Relaxed structures from a DFT study of these cases:
- the sublimation Zr2(hmds)2(NMe2)4Cl2(s) → Zr2(hmds)2(NMe2)4Cl2(g); molecular crystal
- the sublimation 1/2 Zr2(hmds)2(NMe2)4Cl2(s) → ZrC10ClH30N3Si2(g); molecular crystal
- solid Zr2(hmds)2(NMe2)4Cl2; molecular crystal
- gaseous Zr2(hmds)2(NMe2)4Cl2
- gaseous ZrC10ClH30N3Si2, the monomer of Zr2(hmds)2(NMe2)4Cl2

They can include metastable forms, forms that only their symmetry keeps from distorting, and reference structures, such as a clean host or a free molecule. Many lattices were held, and may come from another functional.

The crystal (ZrC10ClH30N3Si2), relaxed in rev-vdW-DF2 with the lattice free:
{"group": "C2/c", "cell": {"a": 24.95, "b": 10.307, "c": 14.778, "beta": 104.11}, "sites": [["C", "8f", 0.0448, 0.2645, 0.8779], ["C", "8f", 0.0471, 0.158, 0.133], ["C", "8f", 0.0691, 0.4188, 0.2271], ["C", "8f", 0.0706, 0.4106, 0.5217], ["C", "8f", 0.1, 0.1292, 0.8049], ["C", "8f", 0.1222, 0.0679, 0.5088], ["C", "8f", 0.1595, 0.2149, 0.2713], ["C", "8f", 0.1726, 0.4925, 0.4581], ["C", "8f", 0.1858, 0.4118, 0.6584], ["C", "8f", 0.205, 0.0261, 0.6247], ["Cl", "8f", 0.233, 0.2167, 0.8881], ["H", "8f", 0.0114, 0.1904, 0.8636], ["H", "8f", 0.0147, 0.1963, 0.0745], ["H", "8f", 0.0273, 0.1324, 0.1898], ["H", "8f", 0.0308, 0.453, 0.1789], ["H", "8f", 0.0355, 0.3342, 0.8188], ["H", "8f", 0.0401, 0.466, 0.4696], ["H", "8f", 0.0431, 0.3162, 0.9421], ["H", "8f", 0.0525, 0.3896, 0.581], ["H", "8f", 0.0578, 0.3819, 0.2901], ["H", "8f", 0.0634, 0.0682, 0.1093], ["H", "8f", 0.0658, 0.0573, 0.7893], ["H", "8f", 0.0772, 0.3172, 0.4896], ["H", "8f", 0.0892, 0.028, 0.4523], ["H", "8f", 0.0949, 0.1926, 0.7425], ["H", "8f", 0.0963, 0.4969, 0.7485], ["H", "8f", 0.103, 0.1076, 0.5634], ["H", "8f", 0.1391, 0.0762, 0.8135], ["H", "8f", 0.1415, 0.1514, 0.4813], ["H", "8f", 0.1435, 0.1866, 0.3318], ["H", "8f", 0.1523, 0.4494, 0.8963], ["H", "8f", 0.1699, 0.4061, 0.7216], ["H", "8f", 0.1707, 0.3909, 0.4338], ["H", "8f", 0.1788, 0.1288, 0.2487], ["H", "8f", 0.186, 0.0638, 0.6799], ["H", "8f", 0.1923, 0.2878, 0.2948], ["H", "8f", 0.1929, 0.3114, 0.6382], ["H", "8f", 0.2168, 0.4816, 0.9789], ["H", "8f", 0.2259, 0.1094, 0.6002], ["H", "8f", 0.2262, 0.4612, 0.6769], ["H", "8f", 0.2368, 0.0451, 0.1562], ["N", "8f", 0.0986, 0.2039, 0.8881], ["N", "8f", 0.1304, 0.3365, 0.0833], ["N", "8f", 0.1634, 0.0301, 0.0477], ["Si", "8f", 0.1028, 0.2831, 0.1751], ["Si", "8f", 0.1385, 0.4995, 0.559], ["Zr", "8f", 0.1657, 0.217, 0.0005]]}

A free molecule (20 C, 2 Cl, 60 H, 6 N, 4 Si and 2 Zr atoms), relaxed in rev-vdW-DF2:
94
pbc="F F F"
H -5.272 -1.065 -0.079
H -4.893 0.121 1.212
H -5.358 -1.554 1.633
H -3.845 -3.358 1.255
H -3.663 -2.941 -0.472
H -2.221 -3.068 0.568
H -0.421 0.118 4.733
H 0.406 0.675 3.245
H 0.812 -0.91 3.951
H -0.713 -2.782 3.716
H -2.346 -2.51 3.028
H -1.915 -1.82 4.616
H 5.272 1.065 0.079
H 4.893 -0.121 -1.212
H 5.358 1.554 -1.633
H 3.845 3.358 -1.255
H 3.663 2.941 0.472
H 2.221 3.068 -0.568
H 0.421 -0.118 -4.733
H -0.406 -0.675 -3.245
H -0.812 0.91 -3.951
H 0.713 2.782 -3.716
H 2.346 2.51 -3.028
H 1.915 1.82 -4.616
H -4.471 0.566 3.965
H -3.822 1.571 5.284
H -2.783 0.362 4.485
H -4.27 4.531 2.357
H -4.566 4.114 4.056
H -5.423 3.235 2.771
H -1.678 3.765 4.662
H -1.233 4.118 2.973
H -0.65 2.633 3.75
H 4.471 -0.566 -3.965
H 3.822 -1.571 -5.284
H 2.783 -0.362 -4.485
H 4.27 -4.531 -2.357
H 4.566 -4.114 -4.056
H 5.423 -3.235 -2.771
H 1.678 -3.765 -4.662
H 1.233 -4.118 -2.973
H 0.65 -2.633 -3.75
H -2.517 4.891 0.661
H -2.337 4.645 -1.091
H -1.102 4.009 0.031
H -5.079 3.283 -1.302
H -5.395 3.527 0.43
H -5.518 1.898 -0.278
H -1.427 1.403 -1.533
H -2.912 1.896 -2.356
H -2.917 0.413 -1.407
H 2.517 -4.891 -0.661
H 2.337 -4.645 1.091
H 1.102 -4.009 -0.031
H 5.079 -3.283 1.302
H 5.395 -3.527 -0.43
H 5.518 -1.898 0.278
H 1.427 -1.403 1.533
H 2.912 -1.896 2.356
H 2.917 -0.413 1.407
Cl 0.459 1.419 0.675
Cl -0.459 -1.419 -0.675
N -3.388 -1.32 0.883
N -1.055 -0.835 2.94
N 3.388 1.32 -0.883
N 1.055 0.835 -2.94
N -2.779 1.698 1.501
N 2.779 -1.698 -1.501
C -4.792 -0.93 0.913
C -3.268 -2.734 0.543
C -0.018 -0.203 3.75
C -1.533 -2.044 3.599
C 4.792 0.93 -0.913
C 3.268 2.734 -0.543
C 0.018 0.203 -3.75
C 1.533 2.044 -3.599
C -3.575 1.105 4.316
C -4.458 3.691 3.044
C -1.512 3.312 3.67
C 3.575 -1.105 -4.316
C 4.458 -3.691 -3.044
C 1.512 -3.312 -3.67
C -2.183 4.174 -0.105
C -4.946 2.839 -0.3
C -2.522 1.445 -1.426
C 2.183 -4.174 0.105
C 4.946 -2.839 0.3
C 2.522 -1.445 1.426
Si -3.061 2.422 3.075
Si 3.061 -2.422 -3.075
Si -3.111 2.541 0.002
Si 3.111 -2.541 -0.002
Zr -1.765 -0.086 1.167
Zr 1.765 0.086 -1.167

A free molecule (10 C, 1 Cl, 30 H, 3 N, 2 Si and 1 Zr atoms), relaxed in rev-vdW-DF2:
47
pbc="F F F"
H 3.97 0.479 -0.418
H 2.563 0.907 0.604
H 3.356 2.155 -0.4
H 2.976 2.095 -2.896
H 3.615 0.422 -2.944
H 1.981 0.772 -3.564
H -2.96 1.895 -1.793
H -2.495 0.244 -2.298
H -2.435 1.574 -3.476
H -0.623 3.26 -3.311
H 0.555 3.127 -1.967
H -1.122 3.648 -1.643
H -0.364 2.449 1.521
H -2.069 2.564 2.015
H -1.645 2.439 0.288
H -1.35 -1.233 3.531
H -2.149 0.324 3.821
H -0.378 0.251 3.71
H -3.979 0.103 1.516
H -3.282 -1.468 1.047
H -3.392 -0.153 -0.143
H -1.342 -3.17 2.146
H -0.099 -4.332 1.631
H -1.22 -3.637 0.433
H 2.295 -2.609 2.693
H 1.081 -1.547 3.439
H 2.33 -0.86 2.373
H 1.247 -2.96 -1.264
H 2.318 -3.453 0.058
H 2.506 -1.847 -0.655
Cl -0.176 -1.633 -3.228
N 2.135 0.777 -1.451
N -0.867 1.577 -2.041
N -0.248 -0.561 0.472
C 3.046 1.091 -0.367
C 2.704 1.028 -2.769
C -2.249 1.313 -2.414
C -0.494 2.964 -2.25
C -1.382 2.09 1.295
C -1.31 -0.159 3.292
C -3.189 -0.377 0.915
C -0.634 -3.413 1.339
C 1.661 -1.723 2.522
C 1.755 -2.599 -0.357
Si -1.484 0.218 1.451
Si 0.58 -2.015 1.006
Zr 0.264 -0.017 -1.469

A free molecule (10 C, 1 Cl, 30 H, 3 N, 2 Si and 1 Zr atoms), relaxed in rev-vdW-DF2:
47
pbc="F F F"
H -1.738 -3.585 0.553
H -1.759 -2.112 -0.464
H -3.109 -2.448 0.656
H -2.718 -2.12 3.128
H -1.356 -3.282 3.056
H -1.088 -1.628 3.665
H 0.797 2.421 2.246
H -0.372 2.809 3.528
H -0.64 3.414 1.863
H -2.956 0.514 2.232
H -2.913 2.269 1.905
H -2.573 1.668 3.55
H -2.297 1.203 -1.326
H -1.859 2.85 -1.839
H -1.746 2.388 -0.12
H 1.315 0.882 -3.649
H 0.107 2.169 -3.823
H -0.422 0.48 -3.685
H 1.147 3.785 -1.591
H 2.41 2.583 -1.227
H 1.314 3.138 0.057
H 3.947 -1.366 -1.991
H 3.784 -0.099 -0.749
H 3.24 0.209 -2.416
H 1.425 -3.024 -2.85
H 0.793 -1.51 -3.533
H -0.195 -2.453 -2.393
H 2.43 -2.191 1.051
H 2.456 -3.345 -0.291
H 0.928 -3.009 0.531
Cl 1.867 -0.397 3.075
N -1.32 -1.76 1.562
N -1.02 1.334 2.142
N 0.565 0.047 -0.522
C -2.01 -2.509 0.53
C -1.636 -2.22 2.909
C -0.279 2.548 2.455
C -2.429 1.448 2.473
C -1.593 2.032 -1.148
C 0.317 1.21 -3.321
C 1.37 2.874 -1.01
C 3.295 -0.555 -1.625
C 0.831 -2.123 -2.622
C 1.861 -2.541 0.176
Si 0.18 1.485 -1.459
Si 1.6 -1.223 -1.156
Zr 0.05 -0.262 1.469
